PbHfCSn in R3m, at 1 GPa; DFT (PBE); density of states within about 0.2 eV of the Fermi level: 0.597 states/eV per atom; mean Fermi velocity: 5.387 10⁵ m/s
potassium mercury oxide (K$_{2}$HgO$_{2}$) in I4/mmm, +0.5% uniaxial strain along [110]; HSE06@PBE; computed smallest direct gap: 3.789 eV
Au$_{3}$Pb intermetallic in Pmmn; DFT (PBEsol) (remark: without LO-TO splitting); highest zone-center phonon frequency: 143 cm-1
YInAlN3 in I4mm; DFT (PBE); density: 6.071 g/cm³; mean distance to the nearest neighbour: 2.100 Å; lattice constant a: 3.335 Å; lattice constant c: 13.41 Å; mean distance from the Al site to its 6 nearest neighbours: 2.252 Å
In$_{5}$AlP$_{4}$As$_{2}$ in Cm; MACE-MPA-0 (machine-learned potential) (remark: without LO-TO splitting); highest zone-center phonon frequency: 388 cm-1
Pd3CuSn2 in Immm; DFT (r2SCAN); density of states within about 0.2 eV of the Fermi level: 0.376 states/eV per atom
Ba$_{3}$ZnP$_{2}$O in P4/mmm; DFT (PBE); lowest optical phonon at the zone centre (negative if imaginary): -118.7 cm⁻¹
ordered Sn$_{0.75}$Si$_{0.25}$O$_{2}$ in R$\bar{3}$, +3% uniaxial strain along [11-20]; mBJ; mean electron effective mass: 0.25 m_e
1T-TaS2 in P-3m1, at 2 GPa; r2SCAN+rVV10; density of states within about 0.2 eV of the Fermi level: 0.476 states/eV per atom; mean Fermi velocity: 5.560 10⁵ m/s
orthorhombic ZnSiN$_{2}$ in Pna2$_{1}$, at 20 GPa; PET-OMat-S (machine-learned potential); volume: 9.7 Å³/atom
TiSi2 in Immm; DFT (PBEsol) (remark: without LO-TO splitting); highest zone-center phonon frequency: 315 cm-1
vanadium niobium carbide (VNbC$_{2}$) in R$\bar{3}$m; DFT (PBEsol); density of states within about 0.2 eV of the Fermi level: 0.425 states/eV per atom; mean Fermi velocity: 4.925 10⁵ m/s